{"compound": "CsAgCl3", "space_group": "I4/mmm", "system": "K substitutional on Cs, site fraction 1/6", "method": "r2SCAN", "lattice constant a [Å]": 7.232, "lattice constant c [Å]": 10.49, "change in volume per atom [%]": -1.129}